Simulation summary

B3LYP-D4/C-PCM gives the first transition state in the aqueous cleavage of the Si-N bond of Si(NH2)3-N(CH3)SiH3 (a cluster model of SiCN) by F⁻ (3 further explicit waters, etchant at 1 mol/L, associative path; at this point: Si-F forms) a Si-N distance (bond to the leaving group) of 1.777 Å, a magnitude of the imaginary frequency of 144 cm-1, a Si-F distance (forming bond) of 2.283 Å and an angle between the forming bond and the bond to the leaving group of 179 degrees.
B3LYP-D4/C-PCM gives the third intermediate in the aqueous cleavage of the Si-N bond of Si(NH2)2-NH in the ring Si(NH2)2NH(SiH2NH)2 (a cluster model of silicon nitride) by HF (3 further explicit waters, etchant at 1 mol/L, associative path; at this point: adduct) a Si-N distance (bond to the leaving group) of 1.749 Å, a Si-F distance (new bond) of 1.719 Å and an angle between the new bond and the bond to the leaving group of 92 degrees.
B3LYP-D4/C-PCM predicts that the first transition state in the aqueous cleavage of the Si-N bond of Si(NHSiH3)(OSiH3)(OH)-NHSiH3 (a cluster model of silicon oxynitride) by acid hydrolysis with H3O⁺ (3 further explicit waters, etchant at 1 mol/L, associative path; at this point: Si-O forms) has a Si-N distance (bond to the leaving group) of 1.894 Å, a magnitude of the imaginary frequency of 115 cm-1, a Si-O distance (forming bond) of 2.427 Å and an angle between the forming bond and the bond to the leaving group of 175 degrees.
B3LYP-D4/C-PCM predicts that the intermediate in the aqueous cleavage of the Si-N bond of Si(OSiH3)2(OH)-NHSiH3 (a cluster model of silicon oxynitride) by H3PO4 (3 further explicit waters, etchant at 1 mol/L, associative path; at this point: adduct) has a Si-N distance (bond to the leaving group) of 1.991 Å.